Calculated properties

GGA-PBEsol gives MgGa2O4 [Pnma] (+1.12% shear strain between [100] and [010]) (remark: doubtful) a mh* (harmonic average over directions) of 4.763 m_0.

r²SCAN predicts that Ti4Mn3Fe [P4/mmm] has an average DOS within approximately ±0.2 eV of the Fermi level of 0.938 states/eV per atom.

r²SCAN gives YHBrI [P-3m1] (remark: doubtful: it includes the strain energy of another functional's geometry) a formation energy per atom of -1.68 eV/atom.

r²SCAN predicts that Ba4TiRu3O12 [R-3m] has a theoretical E_gap of 0.00 eV.

r²SCAN predicts that RbLiCuAs [P2_1/m] has a me* of 0.35 m_0.

HSE06 gives BaSc2Te4O12 [P-1] a theoretical E_gap of 4.74 eV.

HSE06+D3 predicts that C8H10 [P2_1/c] (remark: doubtful) has a mh* (harmonic average over directions) of 6.519 m_0.

PET-OMAD-S (machine-learned potential) predicts that Al6P4SbAs [C222] (remark: without LO-TO splitting) has a maximum zone-center phonon frequency (no LO-TO splitting) of 418 1/cm.

r2SCAN+D3(BJ) gives Ti2V2SSe7 [P3m1] a mean atomic volume of 20.9 A^3/atom.

SevenNet-0 (machine-learned potential) gives Ti3Ir2NiIn2Si [Amm2] a mean atomic volume of 16.0 A^3/atom.

MACE-MPA-0 (machine-learned potential) gives MnO [R-3m] (-3.6% biaxial strain in the (0001) plane) (remark: doubtful) an E_strained − E_unstrained of 30.64 meV per atom and a mean in-plane normal stress in the tension-positive convention of -12.01 GPa.

SOGGA11 predicts that Rh4CuNiAl6 [C2/m] has a mean atomic volume of 13.5 A^3/atom.